bare W(110), reaction Ru(tmm)(CO)3 → C7H5O3Ru* + H* (by C-H scission; Ru(tmm)(CO)3 = tricarbonyl(trimethylenemethane)ruthenium) at a full inhibitor layer of acetylacetone (enol) (bound by Hacac → C5H7O2* + ½ H2; 2.7 per nm²), 1.48 nm² cell | r²SCAN+rVV10 | transition-state C–H distance (reacting atoms) 1.56 angstrom | transition-state H–W distance (reacting atoms) 1.80 angstrom | transition-state C–W distance (reacting atoms) 2.34 angstrom
atomic I adsorbed on Ni/Si-terminated NiSi(111) precovered with 1.9 (Cp) per nm², 1.54 nm² cell | RPBE//rev-vdW-DF2 (remark: the same calculation in rev-vdW-DF2 missed its lab check on clean surfaces) | chemisorption or physisorption energy (negative if bound) -2.41 eV
Pca2_1 ZrO$_2$ (110) slab in vacuum (8 cation layers), polarization along c, H$_2$O adsorbed on both sides, 5 per side per 37 Å² surface cell | one-shot HSE06 on r²SCAN+rVV10 orbitals and geometries (remark: not checked against measurements; some molecules are loosely bound and turn easily; sensitive to the arrangement of H) | Δ(E$_{vac}$ − E$_{VBM}$) relative to the bare film (bulk VBM, mean of the two faces) -0.35 eV
amorphous SiO$_2$ with 4.1 OH/nm², reaction [C4H12NSi]* + Mo(PhEt)2 → [C4H12NSi]Mo(PhEt)* + PhEt (Mo(PhEt)2 = bis(ethylbenzene)molybdenum) at a full inhibitor layer of bis(dimethylamino)dimethylsilane (bound by SiMe2(NMe2)2 + H* → SiC4H12N* + C2H7N; 2.1 per nm²), less one molecule per cell,, 1.45 nm² supercell | HSE06-D3(BJ)//r²SCAN+rVV10 (remark: not checked against measurements; a lower path may exist; from a constrained structure, not a true saddle; one patch of a glass that a learned potential made; the reference layer relaxed to a lower form; the slab has a lower form) | transition-state level, with the zero of energy at the separated reactants 1.71 eV | ΔE‡ (from the adsorbed state) 2.74 eV
(2,4-dimethylpentadienyl)(ethylcyclopentadienyl)ruthenium adsorbed on hydroxylated monoclinic HfO2(-111), with 2.3 terminal OH and 2.3 bridging OH per nm², non-dissociative adsorption, θ = 0.76 nm⁻² | r²SCAN+rVV10 | surface preparation energy (distortion to the adsorption geometry) 0.14 eV | adsorbate distortion energy 0.16 eV | E$_{int}$ between the deformed adsorbate and surface -1.49 eV | non-local dispersion part of the adsorption energy -0.77 eV
O(ads) on amorphous Al$_2$O$_3$, OH coverage 7.2 groups/nm², adsorbate loading of 0.90 per nm² | r²SCAN+rVV10 (remark: one small patch, and a learned potential made the glass; the surface is metastable, as it has a lower form; at best metastable, as a reacted form is lower in r2SCAN+rVV10; a bond of the surface opens) | surface preparation energy (distortion to the adsorption geometry) 1.48 eV | E$_{int}$ between the deformed adsorbate and surface -3.33 eV | non-local dispersion part of the adsorption energy -0.10 eV | zero-point vibrational energy difference upon adsorption 0.09 eV | highest adsorbate harmonic frequency 876 1/cm
Si(110) surface with each topmost Si atom bonded to one H atom, etch step (*Si)(*SiH)SiF2 + HCl(g) → (*SiH)SiClF2 + *SiH (HCl breaking the Si-Si back bond; once the site has reacted with 1 HF), 1.25 nm² surface cell | rev-vdW-DF2//r²SCAN+rVV10 (remark: r2SCAN+rVV10 missed its lab check on barriers) | intrinsic activation barrier (referenced to the adsorbed reactants) 1.76 eV | transition-state energy minus the sum of the isolated reactant energies 1.53 eV | ΔE‡_rev 2.93 eV
unpassivated clean GaN(10$\bar{1}$0) surface, reaction GeH4(g) → GeH3* + H* (dissociative adsorption; GeH3 goes to the N atom and H to the Ga atom) at two bonded surface atoms (bare Ga and bare N), 1.32 nm² surface cell | transition-state theory on rev-vdW-DF2//r²SCAN+rVV10 (remark: r2SCAN+rVV10 missed its lab check on barriers) | log10 of the rate in s⁻¹ per unoccupied site for gas-phase reactant at 1 Torr crossing the barrier at 700 °C 2.0 | log10 of the rate in s⁻¹ per unoccupied site for gas-phase reactant at 1 Torr crossing the barrier at 900 °C 2.1 | log10 of the rate in s⁻¹ per unoccupied site for gas-phase reactant at 1 Torr crossing the barrier at 1100 °C 2.3 | base-10 logarithm of the rate constant (s⁻¹) at 700 °C, with the adsorbed state as the initial state 9.4 | base-10 logarithm of the rate constant (s⁻¹) at 900 °C, with the adsorbed state as the initial state 9.8 | base-10 logarithm of the rate constant (s⁻¹) at 1100 °C, with the adsorbed state as the initial state 10.1
β-gallium sesquioxide, $\mathrm{H_{i}}$–$\mathrm{Va_{O}}$ complex, at the O site with 3 Ga neighbors (average distance 1.91 Å), spin moment 0 μB in the +3 charge state and 1 μB in the +2 charge state, with the +3 charge state in a metastable structure | DD-r²SCAN (remark: it has rearranged away from the named sites; one charge is never the lowest (negative U); the pair isn't bound at some charges) | (+3/+2) charge transition level above the VBM 2.98 eV | (+3/+2) charge transition level below the CBM 2.56 eV
hafnium(III) nitride (HfN) (#225), $\mathrm{Al_{Hf}}$, chemical potentials bounded by the elemental phases or spontaneous vacancy formation, competing compounds not considered | PBEsol on r²SCAN geometries (remark: not checked against measurements) | solution energy of Al under Hf-rich conditions, relative to bulk Al 1.85 eV | solution energy of Al under N-rich conditions, relative to bulk Al -0.05 eV
O_i in a-In-Ga-Zn-O (In:Ga:Zn = 3:2:1), at a site where it rests at charge 0 as a peroxide ion, with O bonded to In at 2.13 Å, and O bonded to In at 2.26 Å, In at 2.36 Å, In at 2.37 Å | HSE06 (remark: a learned potential made the glass; not checked against measurements, and a related check on crystals missed; the RPA puts such levels lower in energy; one site in one model) | (0/−2) charge transition level below the CBM 0.60 eV
clean TiN(100) surface, bis(ethylcyclopentadienyl)ruthenium adsorbed on a full inhibitor layer of ethanol (bound by EtOH → C2H5O* + ½ H2; 6.7 per nm²), less one molecule per cell,, 1.78 nm² supercell | r²SCAN+rVV10 (remark: its electronic state is in doubt) | d$_{min}$(H_molecule–H_inhibitor) 2.17 angstrom | height of the precursor's Ru relative to the undisturbed layer's topmost non-H atom 2.4 angstrom | net Bader charge of the adsorbed molecule 0.02 e
indium gallium zinc oxide (InGaZnO$_4$) (#10), $\mathrm{Os_{Ga}}$, cation-ordered structure, total magnetic moment 1 μB for q = +2 and 0 μB for q = +1 | HISS (remark: the spin is unsure; this method missed its lab check) | (+2/+1) charge transition level above the VBM 2.36 eV | (+2/+1) charge transition level below the CBM 1.68 eV
tantalum(III) nitride (TaN) (#189), interstitial O ($\mathrm{O_{i}}$) diffusion, oxygen substitutes for and ejects a lattice nitrogen atom during migration, bottleneck saddle for 3D percolation, 4 Ta and 2 N around O, host N pushed off the lattice sites | r2SCAN | nearest O–Ta separation 1.97 angstrom | nearest O–N separation 2.26 angstrom | off-center displacement of O from the vacancy at the nearest ideal N site 1.17 angstrom | O jump distance 2.30 angstrom
hydrogenated amorphous silicon carbonitride (SiCN:H) with 39% H (modelled as Si36N22C28H54), reaction Si-N + CH3OH → Si-OCH3 + H-N of one molecule with one Si-N bond, at one 1.77 Å bond picked for a low transition state, with the attacked Si bonded to 2 N and 2 C, and the leaving N to 1 H and 2 Si at angles of 116° and 118° to the bond | transition-state theory on r²SCAN+rVV10 (remark: not checked against measurements; the glass is a bond-switching model; the attacked bond doesn't fully break; no tunnelling or back reaction) | log10 of the frequency factor in s⁻¹ at 25 °C, zero-point term included 12.8 | log₁₀ k (k in s⁻¹, from the reactant complex, 400 °C) 5.0 | common logarithm of the rate per bond in s⁻¹ at sorption equilibrium with 1 bar of gas at 400 °C 1.4 | log10 of the frequency factor in s⁻¹ at 400 °C, zero-point term included 11.9 | log₁₀ k (k in s⁻¹, from the reactant complex, 900 °C) 7.7 | common logarithm of the rate per bond in s⁻¹ at sorption equilibrium with 1 bar of gas at 900 °C 2.7
Ti_W in free-standing monolayer 2H-WSe$_2$ | r²SCAN+rVV10 (remark: a lower bound, as the guest's own compounds aren't counted; not checked against measurements) | formation enthalpy of the neutral defect, ΔH$_f$(q = 0), W-rich, Ti chemical potential set by hcp Ti -0.89 eV | formation enthalpy of the neutral defect, ΔH$_f$(q = 0), Se-rich, Ti chemical potential set by hcp Ti -2.51 eV
wurtzite AlN alloyed with Zn and Ta at 8.33% and 4.17% of the cation sites, respectively, stress-free, Al$_{42}$Zn$_4$Ta$_2$N$_{48}$ SQS supercell, one configuration, monodomain | r²SCAN+rVV10 (remark: not checked against measurements) | elastic stiffness coefficient c11 (Voigt notation) 377 GPa | elastic stiffness coefficient c12 (Voigt notation) 139 GPa | elastic stiffness coefficient c13 (Voigt notation) 114 GPa | elastic stiffness coefficient c33 (Voigt notation) 347 GPa | elastic stiffness coefficient c44 (Voigt notation) 111 GPa
hydrogenated amorphous silicon-carbon alloy (a-SiC:H) with 42 at.% H (model composition Si$_{40}$C$_{44}$H$_{60}$), reaction Si-Si + HF → Si-F + H-Si of one molecule with one Si-Si bond, at one 2.49 Å bond picked for a low product, with the attacked Si bonded to 1 H, 2 C and 1 Si, and the leaving Si to 3 C and 1 Si at angles of 98°, 107° and 135° to the bond | r²SCAN on r²SCAN+rVV10 geometries (remark: not checked against measurements; the glass is a bond-switching model) | pre-reactive complex energy relative to the separated reactants (free molecule and empty glass) -0.21 eV
conversion of the ring species cyclo[CCCH(O)CHCH]* to cyclo[CCCCH(O)CH]* with release of H* onto Ru(10$\bar{1}$5) | RPBE//rev-vdW-DF2 | activation energy from the adsorbed reactant 0.82 eV
bare Mo(110), reaction MoOCl4 → MoCl4* + O* at a full inhibitor layer of butanethiol (bound by BuSH → C4H9S* + ½ H2; 5.9 per nm²), 1.54 nm² cell | rev-vdW-DF2//r²SCAN+rVV10 (remark: not checked against measurements; the inhibitors move aside, over an unknown barrier; the top may be a constrained point on the way into the layer) | transition-state level, with the zero of energy at the separated reactants -0.24 eV | ΔE‡ shift of the TS level by the inhibitor (inhibited − uninhibited, best site on each) 5.42 eV
HfO$_2$, tetragonal, S.G. P42/nmc, 6.25% of cation sites occupied by Ti, zero pressure, one Hf$_{30}$Ti$_2$O$_{64}$ SQS | HSE06 on r²SCAN+rVV10 geometries (remark: not checked against measurements) | HOMO energy relative to the polar Pca2_1 phase, anion-aligned -0.12 eV | CBO with respect to the polar Pca21 phase, aligned at the anions 0.38 eV
a-In-Ga-O (cation ratio In:Ga = 2:1), O atom (bonded to 2 In and 2 Ga; 3.12 Å from the defect) at an O vacancy holding one H (charge +1; as H on metal; the missing O was bonded to 2 In and 1 Ga; nearest metals Ga at 1.9 Å, In at 2.0 Å, In at 2.1 Å, Ga at 3.4 Å and In at 3.6 Å) | r2SCAN (remark: such values missed their lab check; a learned potential made the glass) | C_Q (e²qQ/h) of ¹⁷O 3.05 MHz | electric field gradient asymmetry parameter 0.89
Ca + Kr system (two neutral atoms in free space), Ca → Kr (at rest), vs. E$_{lab}$, classical scattering on the repulsive part of V(r), lowest state found | scalar-relativistic r²SCAN (remark: not checked against measurements) | nuclear stopping power per unit atomic number density at 148 eV 289 eV Å² | nuclear stopping power per unit atomic number density at 443 eV 493 eV Å² | nuclear stopping power per unit atomic number density at 1478 eV 786 eV Å² | nuclear stopping power per unit atomic number density at 4435 eV 1140 eV Å²
beta-trisilicon tetranitride, $\mathrm{Mg_{Si}}$, charge -2, Cs symmetry, local vibrational mode: the 3rd highest of 3, mostly of atoms other than the defect's Mg | PBEsol at r²SCAN's lattice (remark: may lie within the host's longitudinal optical band) | harmonic vibrational frequency 1175 1/cm